Computed values

LDA gives TmZn2 in Imma a density of states within about 0.4 eV of the Fermi level of 3.499 states/eV per atom, a spin polarisation near the Fermi level of -80.88 % and a largest spin moment on one atom of 1.270 μB. r²SCAN predicts that LaCo2SnSi in I4mm has a density of states within about 0.2 eV of the Fermi level of 0.615 states/eV per atom. SevenNet-l3i5 (machine-learned potential) predicts that Ti2SiC in P4/mmm, No. 123 (+1% uniaxial strain along [100]) has a lowest optical phonon at the zone centre (negative if imaginary) of -201.1 cm⁻¹. PBEsol predicts that PtNiAl2 in I-4m2, No. 119 has a density of states within about 0.2 eV of the Fermi level of 0.242 states/eV per atom, a mean Fermi velocity of 7.631 10⁵ m/s, a shear modulus (Hill average) of 52.88 GPa, a Young's modulus (Hill average) of 144.9 GPa, an elastic constant C11 of 238.9 GPa and an elastic constant C12 of 218.4 GPa. r²SCAN gives BaZnGaSn2 in I-4m2, No. 119 a theoretical band gap of 0.00 eV. optB86b-vdW gives Ba3Sr4O7 in Immm (-3.6% uniaxial strain along [001], other dimensions held) a theoretical smallest direct gap of 2.373 eV. PBEsol predicts that LiNbRhTl in F-43m, No. 216 (remark: without LO-TO splitting) has a highest zone-center phonon of 396 cm-1. SCAN0 gives rhombohedral BaTiO3 a theoretical smallest direct gap of 5.174 eV. Experiment gives BaTiO3 (tetragonal, P4mm) a smallest direct gap of 3.13 eV (single crystal, 298 K, from k^2 extrapolation, optical absorption edge). optB86b-vdW gives TaNbF8 in Cmmm a formation energy of -3.00 eV/atom. r2SCAN+D3(BJ) gives NaAg2InCl6 in R3 (-4.5% biaxial strain in the (0001) plane) a static dielectric constant of 7.2. PET-OMAD-S (machine-learned potential) predicts that VIr in Pmma, No. 51 (on the lattice of CrIr) has a lowest optical phonon at the zone centre (negative if imaginary) of 125.0 cm⁻¹. r2SCAN50 gives SrTa2S5O in Cm, No. 8 (-1% uniaxial strain along [001]) a theoretical smallest direct gap of 4.508 eV. r²SCAN gives MgHg3ZnS5 in R3m, No. 160 a density of 5.891 g/cm³, a mean distance to the nearest neighbour of 2.465 Å, a lattice constant a of 4.064 Å, a lattice constant c of 50.35 Å and a mean distance from the Mg site to its 4 nearest neighbours of 2.460 Å. r²SCAN gives CsCl-type CoSi in Pm-3m (+0.5% uniaxial strain along [001]) a lowest optical phonon at the zone centre (negative if imaginary) of 289.5 cm⁻¹. PBEsol gives In3Al3P5Sb in Cm, No. 8 a longitudinal speed of sound in a polycrystal of 5.347 km/s, a transverse speed of sound in a polycrystal of 2.914 km/s and an elastic Debye temperature of 334.9 K. optB88-vdW+SOC gives YRu2Ga2C in P4/mmm, No. 123 a density of states within about 0.2 eV of the Fermi level of 0.522 states/eV per atom.